Computed values

* orthorhombic Ga2MgSe4 (Pnnm): r²SCAN+rVV10 magnetic moment per atom 0.00 μB per atom
* monoclinic ordered Cd0.75Zn0.25P2 (P21): r²SCAN magnetic moment per atom 0.00 μB per atom
* monoclinic GaSc2Te (P21/m): r²SCAN magnetic moment per atom 0.00 μB per atom
* triclinic Nb11TaSi11B (P1): r²SCAN magnetic moment per atom 0.00 μB per atom
* NaY2Se3 (P63/mmc): r²SCAN magnetic moment per atom 0.00 μB per atom
* rhombohedral Y7H2O7F5 (R3): r²SCAN magnetic moment per atom 0.00 μB per atom
* Ta4Ir5Ga (P2/m): r²SCAN magnetic moment per atom 0.00 μB per atom
* Al4W3N8 (P63/mmc): r²SCAN magnetic moment per atom 0.00 μB per atom
* hexagonal NiTi6Sb6 (P-62m): r²SCAN magnetic moment per atom 0.00 μB per atom
* cubic Pd3La3Sb4 (I-43d): r²SCAN+rVV10 magnetic moment per atom 0.00 μB per atom
* PdAg2Se (Cmcm): r²SCAN+rVV10 magnetic moment per atom 0.00 μB per atom
* monoclinic V2ZnO6 (C2/m): HSE magnetic moment per atom 0.00 μB per atom
* trigonal Sc3Zr2PbB8Bi (P3m1): r²SCAN magnetic moment per atom 0.00 μB per atom
* triclinic Hf7Sc2N10 (P-1): r²SCAN magnetic moment per atom 0.00 μB per atom
* orthorhombic ZrLi2O3 (Fddd): PBE0 magnetic moment per atom 0.00 μB per atom
* tetragonal Nb2S (P4/nmm): GGA-PBEsol magnetic moment per atom 0.00 μB per atom
* HgBeF4 (Pmn21): r²SCAN magnetic moment per atom 0.00 μB per atom
* monoclinic V2Te3 (C2/m): r²SCAN+rVV10 magnetic moment per atom 0.81 μB per atom
* orthorhombic MgK2Se2 (Ibam): r²SCAN+rVV10 magnetic moment per atom 0.00 μB per atom
* triclinic In16Ag16TeSe16S15 (P1): HSEsol magnetic moment per atom 0.00 μB per atom
* La24V7BO48 (Pm): HSE (remark: the magnetic order is undecided) magnetic moment per atom 0.17 μB per atom
* orthorhombic Zn2Br2ClF (Cmc21): HSE magnetic moment per atom 0.00 μB per atom
* monoclinic Ga2Ti6Ge4C3 (C2/c): r²SCAN magnetic moment per atom 0.00 μB per atom
* trigonal AuY2KO4 (P-3m1): HSEsol magnetic moment per atom 0.00 μB per atom
* monoclinic Pt2Ir2Cs2GeSiAs2 (C2): GGA-PBEsol magnetic moment per atom 0.00 μB per atom
* hexagonal W6TaN8 (P63/mmc): r²SCAN magnetic moment per atom 0.00 μB per atom
* trigonal Al2Bi2Sr3O3 (P3): r²SCANh magnetic moment per atom 0.00 μB per atom
* monoclinic W8V2TiCsSi22N44 (Pm): r²SCAN magnetic moment per atom 0.00 μB per atom
* triclinic Sn23Bi2Sr7O32 (P1): r²SCAN magnetic moment per atom 0.00 μB per atom
* trigonal Zn2Sb6Te4Se5S2 (P-3m1): r²SCAN+rVV10 magnetic moment per atom 0.00 μB per atom
* CsHf12RhZn3Bi4 (Amm2): r²SCAN+rVV10 magnetic moment per atom 0.00 μB per atom
* monoclinic MoSb2S (P21/m): r²SCAN magnetic moment per atom 0.00 μB per atom